First-principles data

Q: What does PBEsol give for O<sub>3</sub>SiZn (space group #155)?
A: The bulk modulus B is 231 GPa.
As measured, O3SiZn (ilmenite) has a bulk modulus of 216 GPa (K' assumed 4, static compression XRD).

Q: What does MACE-MPA-0 (machine-learned potential) give for Bi<sub>3</sub>Ga<sub>2</sub>SbTl<sub>2</sub> (space group #6)?
A: The bulk modulus B is 28 GPa.

Q: What does SevenNet-0 (machine-learned potential) give for Tl2ClBr (space group P4/mmm)?
A: The bulk modulus B is 18 GPa.

Q: What does PET-OMat-S (machine-learned potential) give for Ti6BSn2 (space group P-62m)?
A: The bulk modulus B is 115 GPa.